Simulation summary

| formula | symmetry | method | remark | highest optical phonon frequency at Γ [1/cm] |
|---|---|---|---|---|
| RbIn3Cr2O14H6 | #166 | r²SCAN | without LO-TO splitting | 3623 |
| Bi2MnSnO6 (bismuth manganese tin oxide) | #146 | r2SCAN+U | without LO-TO splitting | 619 |